K2FeF5 (C2/m) by r2SCAN+U -> specific heat at constant volume at 298 K 0.766 J/(g K)
VSbO5 (C2/c) by r2SCAN -> specific heat at constant volume at 298 K 0.492 J/(g K)
C4H14Cl4HgN2 (P2_1/c) by r2SCAN+rVV10 -> specific heat at constant volume at 298 K 0.604 J/(g K)
zinc titanium nitride (I-42d) by r2SCAN -> specific heat at constant volume at 298 K 0.516 J/(g K)
AgZnF3 (R-3) by r2SCAN -> specific heat at constant volume at 298 K 0.487 J/(g K)
half-Heusler RhScTe by r2SCAN -> specific heat at constant volume at 298 K 0.256 J/(g K)
barium aluminum sulfide (BaAl4S7) (Pmn2_1) by r2SCAN -> specific heat at constant volume at 298 K 0.543 J/(g K)
NiTi2O10P2 (P2_1/c) by r2SCAN+U -> specific heat at constant volume at 298 K 0.656 J/(g K)
HgAg2SiSe2S2 (C2) by r2SCAN -> specific heat at constant volume at 298 K 0.276 J/(g K)
ordered Ba0.8Sr0.2O (I4/m) by r2SCAN -> specific heat at constant volume at 298 K 0.325 J/(g K)
calcium tin telluride (Ca3SnTe4) (P4/mmm) by r2SCAN+rVV10 -> specific heat at constant volume at 298 K 0.259 J/(g K)
In4HgP4S (R3m) by r2SCAN+rVV10 -> specific heat at constant volume at 298 K 0.278 J/(g K)
CaFe2O4-type strontium scandate by r2SCAN -> specific heat at constant volume at 298 K 0.575 J/(g K)
barium zincate (Cmcm) by r2SCAN -> specific heat at constant volume at 298 K 0.369 J/(g K)
ScGaB2O6 (R-3) by r2SCAN -> specific heat at constant volume at 298 K 0.659 J/(g K)
orthorhombic cordierite Al4Mg2Si5O18 by r2SCAN -> specific heat at constant volume at 298 K 0.773 J/(g K)
Sr3HoRhO6 (R-3c) by r2SCAN -> specific heat at constant volume at 298 K 0.363 J/(g K)
Al2Ca4Si2O11 (C2) by r2SCAN -> specific heat at constant volume at 298 K 0.752 J/(g K)
AlTeO3F (P2_1/c) by r2SCAN -> specific heat at constant volume at 298 K 0.493 J/(g K)
CdSiAsP (Cc) by r2SCAN -> specific heat at constant volume at 298 K 0.357 J/(g K)
β-lithium sulfate by r2SCAN -> specific heat at constant volume at 298 K 1.01 J/(g K)
AgSbTeO6 (P-31c) by r2SCAN -> specific heat at constant volume at 298 K 0.368 J/(g K)
aluminum arsenate (P3_121) by r2SCAN -> specific heat at constant volume at 298 K 0.600 J/(g K)
LaCrO4 (P21/c) by r2SCAN+U -> specific heat at constant volume at 298 K 0.447 J/(g K)